With PBEsol, we obtain for trigonal Zn2MgO3 (P3m1) (remark: without LO-TO splitting) an ω_max(Γ) of 582 cm⁻¹.